Simulation summary

| Compound | Symmetry | System | Method | Remark | Result | experiment |
|---|---|---|---|---|---|---|
| TiSnSe4 | C2/m | sheet, 1 layer | PBE+D3(BJ) | - | mean distance to the nearest neighbour 2.598 Å; height between the outermost atoms 3.183 Å; lattice constant a 3.589 Å; lattice constant b 6.553 Å | - |
| intermetallic ZrTiCu2 | P4/mmm | (110)-oriented surface, 8.9 Å thick | PBEsol | - | net moment 0.01 μB/atom | - |
| Ta3Nb3C4P2 | R32 | - | PBE | - | energy of formation -0.25 eV/atom | - |
| InGa2PSb2 | P3m1 | neutral phosphorus vacancy, 24-atom host supercell | PBE | - | mean outward shift of the defect site's first shell of neighbours -0.140 Å; largest shift of a host atom 0.980 Å | - |
| iron nickel oxide Fe2NiO3 | I4/mmm | - | PBE | - | density of states within about 0.2 eV of the Fermi level 0.807 states/eV per atom; spin polarisation near the Fermi level -43.69 %; largest spin moment on one atom 3.393 μB | - |
| epsilon-indium monoselenide | P-6m2 | freestanding sheet, layer number N = 1 | PET-OMat-S+D3(BJ) (machine-learned potential) | - | cleavage energy 0.31 J/m2 | - |
| indium gallium aluminum arsenide InGaAl6As8 | P1 | - | r²SCAN | doubtful: it includes the strain energy of another functional's geometry | energy of mixing from GaAl3As4 and InAl3As4 in the Cc structure 1.822 meV/atom | - |
| titanium(II) sulfide (TiS) | - | (11-20)-cut slab, thickness ~11 Å, Te replacing the outermost S atoms | PW91 | - | density of states within about 0.2 eV of the Fermi level 0.731 states/eV per atom; spin polarisation near the Fermi level 6.88 %; largest spin moment on one atom 0.552 μB | - |
| intermetallic WAl5 | P6322 | neutral aluminum vacancy (site 2 of 3), 36-atom host supercell | PBE | - | density of states within about 0.4 eV of the Fermi level 0.269 states/eV per atom | - |
| MgScGaO4 | R3m | (11-20) surface, 6.6 Å film | PBEsol | - | surface energy 1.22 J/m2 | - |
| TaNb2W3C5 | Cm | - | PET-MAD-S 1.6 (machine-learned potential) | - | volume 11.4 Å³/atom | - |
| graphite (carbon) | P63/mmc | neutral hydrogen at an interstitial site, relative to the pure elements, supercell of 36 atoms | LDA | doubtful: it includes the strain energy of another functional's geometry | defect formation energy 1.10 eV | - |
| wurtzite cadmium selenide | P63mc | (11-20)-oriented surface, 8.6 Å thick | HSE06@PBE | - | computed band gap 2.35 eV | bulk CdSe (P63mc): band gap = 1.7 eV (bulk) |
| In2AlP2Sb | I4mm | (100)-oriented surface, 7.4 Å thick | PBE | - | mean distance to the nearest neighbour 2.525 Å; distance between the film's outermost nuclei 6.875 Å; shortest distance between two atoms 2.328 Å | - |
| intermetallic Pt2Al3 | P-3m1 | (0001)-oriented surface, 5.2 Å thick | PBEsol | - | work function 4.51 eV | - |
| intermetallic Ag7Au5In2Sn2 | I-42m | - | r2SCAN+D3(BJ) | - | density of states within about 0.4 eV of the Fermi level 0.283 states/eV per atom | - |
| magnesium cadmium sulfide Mg4CdS5 | I-4m2 | (100)-oriented surface, 6.0 Å thick | r2SCAN+rVV10 | - | electron affinity 3.15 eV | - |
| CrGeTe2 | Pnnm | - | PET-OMat-S (machine-learned potential) | - | bulk modulus 47 GPa | - |
| InGa3Al4P6As2 | Pm | - | PET-OMat-S+D3(BJ) (machine-learned potential) | - | energy of formation -0.42 eV/atom | - |
| tin silicide SnSi2 | I-4m2 | bismuth incorporated on the tin sublattice, 1/10 substitution | r²SCAN | - | substitution energy 1.28 eV | - |
| rubidium potassium tin oxide RbKSn2O3 | R-3m | - | WC | - | hole mass (harmonic mean over directions) 0.184 m_e | - |
| diamond-cubic Ge | Fd-3m | (111) surface, 16.4 Å film, hydrogen-capped | PBEsol | - | surface energy relative to the bulk and H2 molecules 0.314 J/m² | - |
| C54 TiSi2 | Fddd | (100) surface, 6.0 Å film | r²SCAN | - | density of states within about 0.2 eV of the Fermi level 0.625 states/eV per atom | - |
| hafnium titanium nitride Hf2Ti3N5 | Immm | (001)-oriented surface, 15.3 Å thick | PBE | - | density of states within about 0.2 eV of the Fermi level 0.495 states/eV per atom | - |
| TiPtSe2Te2 | Pm | neutral selenium vacancy (next to 1 Pt and 2 Ti), 24-atom host supercell | rev-vdW-DF2 | - | density of states within about 0.4 eV of the Fermi level 0.361 states/eV per atom | - |
| Pt2In3Al | Cmmm | (010) surface, 18.8 Å film | LDA | - | density of states within about 0.2 eV of the Fermi level 0.423 states/eV per atom | - |
| GeSi5 | Cm | phosphorus incorporated on the silicon sublattice (site 1 of 10), 1/30 substitution | r²SCAN | doubtful | substitution energy 0.20 eV | - |
| cadmium metal (Cd) | - | (111)-cut slab, around 13 Å in thickness | PBEsol | - | density of states within about 0.2 eV of the Fermi level 0.356 states/eV per atom | - |
| gallium aluminum phosphide Ga4AlP5 | Cm | silicon incorporated on the phosphorus sublattice (site 4 of 5), 1/15 substitution | LDA | - | lattice constant a 6.637 Å; lattice constant b 3.835 Å; lattice constant c 15.77 Å; mean distance from the doped site to its 4 nearest neighbours 2.375 Å; change in volume per atom 0.706 % | - |
| orthorhombic nickel monosilicide | Pnma | - | PBE+D2 | doubtful: it includes the strain energy of another functional's geometry | energy of formation -0.51 eV/atom | formation enthalpy = -20.6 kcal/mol, or -0.447 eV/atom (298 K) |
| Pb3S2Se | Immm | (010) surface, 9.0 Å film | PBEsol | - | electron affinity 3.65 eV | - |
| GeCr2SiSe6 | - | freestanding sheet | LDA | doubtful | ionization energy 5.82 eV | - |